Simulation summary

* cluster of 5 Cu atoms on the bare GaAs(110) surface, lowest form found, unreacted with the surface: r2SCAN+rVV10 (remark: this method missed its lab check; may include a change of the surface itself; an atom lies within the surface) energy released per atom when isolated adatoms aggregate into the cluster (positive if exothermic) 0.71 eV, formation energy per atom with respect to bulk metal 0.96 eV, cluster binding energy per atom with respect to atoms in vacuum (> 0 if bound) 3.18 eV, energy required to break up into separate 3- and 2-atom clusters on the surface 0.92 eV
* reaction in water with HF and Sn(OH)3(OGa(OH)2(H2O)) as reactants and GaF(OH)2(H2O) and Sn(OH)4 as products, undissociated molecules at 1 mol/L in pure water, no explicit solvent: ωB97M-V/SMD//B3LYP-D4 (remark: checked against only a few measurements; the continuum hydrates HF too weakly) Gibbs free energy of reaction at 25 °C -43.5 kJ mol⁻¹, electronic energy change of the reaction -18.3 kJ mol⁻¹
* gaseous ZrCl4, name: zirconium tetrachloride: B2GP-PLYP-D3(BJ)//ωB97X-D3(BJ) vertical IE 11.80 eV
* N at the coincidence interface of Mo(110) with TiN(001), one solute atom per 0.84 nm², matched at 12:10 surface cells, rotated by 26.2°, TiN strained by -1.9% and -4.1%: RPBE (remark: the same calculation in r2SCAN missed its lab check; an idealized interface, with no sites tried inside the TiN; the fracture surfaces are metastable) Rice-Wang strengthening energy per solute atom (positive = strengthening, negative = embrittling), solute remaining on the TiN surface 2.65 eV
* amorphous InGaZnO4, O atom (bonded to 1 In, 1 Ga and 1 Zn; 3.22 Å from the defect) at interstitial H (charge +1; as a hydroxyl; nearest metals In at 2.6 Å, In at 2.6 Å, In at 2.8 Å, Ga at 3.3 Å and In at 3.3 Å): LAK on r2SCAN geometries (remark: such values missed their lab check; a learned potential made the glass) C_Q(¹⁷O) 3.98 MHz
* a-HfO2/a-SiO2 capacitor with TiN(001) top and bottom electrodes and an extra 1.7 O atoms per nm², O atom (bonded to 1 Si at 1.65 Å and 2 Hf at 2.12 to 2.35 Å; bonded to the added Si; 4.4 Å into the amorphous HfO2 from the electrode's outer plane) at Si on Hf's site (3.4 Å into the amorphous HfO2 from the electrode's outer plane) in a stack: r2SCAN (remark: one small model of the interface; includes a wider rearrangement of the stack) q_Bader(O) in the ground state -1.54 e, electron gain on the core-hole atom in bands within about 1 eV of the Fermi level 0.00
* parallel BN bilayer along the Ab Bc → Ab Ca sliding path, sites lettered from the bottom, anions in capitals: LDA (remark: not checked against measurements) shear domain-wall energy per unit length in the FK model 0.747 eV/nm, Frenkel-Kontorova tensile soliton energy 1.209 eV/nm, tensile domain wall width (Frenkel-Kontorova model) 10.55 nm
* gas-phase reaction W(CF3)F5 → WF5 + CF3: a collision-limit estimate on ωB97M(2)//PBE0-D3(BJ) (remark: not checked against measurements) upper-limit estimate of log10(k∞ / s⁻¹) at T = 200 °C 1.1, upper-limit estimate of log10(k∞ / s⁻¹) at T = 300 °C 4.4, upper-limit estimate of log10(k∞ / s⁻¹) at T = 400 °C 6.7